First-principles data

Within a fit to the RPA's screening (on r2SCAN's bands), orthorhombic Li5AsS4Br2 [Amm2, #38] is found to have an inverse screening length μ of 1.20 Å⁻¹.
Within r2SCAN+rVV10, orthorhombic In5Sb3S3 [Pmm2, #25] is found to have a ρ_calc of 4.82 g/cm3, a decomposition energy (negative if stable) of 100 meV atom⁻¹ and a cohesive energy of the solid of 3.17 eV/atom.